Computed values

r²SCAN gives Pd8Ge3Si (space group P-6m2) a density ρ of 10.24 g cm⁻³, a mean distance to the closest neighbouring atom of 2.553 Å, a unit-cell parameter a of 4.233 Å, a lattice constant c of 11.47 Å and an average distance from the Pd site to its first coordination shell of 2.795 Å.
GGA-PBE gives Zr₂CN (space group R3̄m) a mean atomic volume of 12.6 Å³/atom.